At the DFT (r2SCAN) level, interstitial aluminum in hexagonal lanthanum oxide shows a distance between Al and its nearest neighbor O in the 0 charge state of 1.82 Å and a distance between Al and its nearest neighbor O in the -1 charge state of 1.80 Å.
According to hybrid DFT (HSE06), a substitutional aluminum impurity at the zinc site in orthorhombic ordered Mg0.5Zn0.5O (space group Pmc21, No. 26) (ordered phase of the alloy) has a distance between Al and its nearest neighbor O in the +1 charge state of 1.79 Å and an aluminum displacement from the lattice site in the +1 charge state of 0.01 Å.